| formula | symmetry | system | method | remark | specific surface energy [J/m^2] |
|---|---|---|---|---|---|
| (10-12) CaZn2Sb2 surface | P-3m1 | - | r²SCAN+rVV10 | - | 0.62 |
| YAG (Y3Al5O12) | Ia-3d | (100) face | DFT-r2SCAN | - | 1.78 |
| Sn3WO6 | P63 | (12-30) surface | r²SCAN+rVV10 | perhaps lowered by a distortion | 0.21 |
| Fe10Al6B | P-31m | (3-1-21) surface | DFT-r2SCAN | - | 1.92 |
| (101) Ag2SiTe2Se surface | Cmc21 | - | DFT-r2SCAN | - | 0.22 |
| (102) SrZnBi2 surface | I4/mmm | - | r²SCAN+rVV10 | - | 0.61 |
| Fe3Al2Si4 | Cmcm | (023) surface, no spin | DFT-r2SCAN | - | 2.10 |
| B2 ScCu | Pm-3m | (110) surface | r²SCAN+rVV10 | - | 1.59 |
| (111) La3HfO surface | Pm-3m | - | r²SCAN+rVV10 | - | 1.27 |
| (331) AgCdSb surface | F-43m | - | r²SCAN+rVV10 | - | 0.74 |
| Ag2Ga2Te3S | C2 | (101) surface | r²SCAN+rVV10 | - | 0.43 |
| (01-12) Zr5Sn2C3 surface | R-3m | - | DFT-r2SCAN | - | 1.69 |
| BiInTa2O8 | P2/c | (010) surface | r²SCAN+rVV10 | - | 0.98 |
| (310) Y5MgTe4 surface | I4/m | - | r²SCAN+rVV10 | - | 0.65 |
| (201) CaFe2O4-type NaTi2O4 surface | - | - | DFT-r2SCAN | - | 1.08 |
| Lu4MgGe4 | Pnma | (120) surface | DFT-r2SCAN | - | 1.23 |